Calculated properties

r2SCAN predicts that Ca2HfTiO6 in P21/c has an electron m* at 2° relative to the a axis of 1.4 m0 and an effective electron mass m*e (⊥ to that direction) of 1.3 m0.